Computed values

[HSE06] orthorhombic AlTbSr2Se5 (Cmc21, no. 36), Tb-on-Sr antisite defect (Tb_Sr), site 4a at 0 0.12 0.36 (remark: further charges may be stable; 4f levels left out): (+1/0) donor level above the valence band = 2.42 eV, (+1/0) donor level below the conduction band = 0.04 eV
[r²SCAN] m-ZrO2, Ca-Ca pair (Ca_Zr–Ca_Zr) (remark: the host may rearrange around Ca_Zr–Ca_Zr(-1); the host may rearrange around Ca_Zr–Ca_Zr(-2)): (-1/-2) double acceptor level above the valence band = 0.47 eV
[r²SCAN with HSE06 band edges] orthorhombic Sb2O3 (Pccn, no. 56), S replacing O (S_O), site 8e at 0.15 0.06 0.86 (remark: further charges may be stable): (+2/+1) double donor level above the valence band = 0.57 eV, (+2/+1) double donor level below the conduction band = 2.62 eV, (+1/0) donor level above the valence band = 0.59 eV, (+1/0) donor level below the conduction band = 2.60 eV
[r²SCAN+rVV10 with HSE06 band edges] monoclinic Al2Cu2Te3S (C2, no. 5), Si replacing Al (Si_Al): (+1/0) donor level above the valence band = 1.38 eV, (+1/0) donor level below the conduction band = 0.68 eV, (0/-1) acceptor level above the valence band = 1.49 eV, (0/-1) acceptor level below the conduction band = 0.57 eV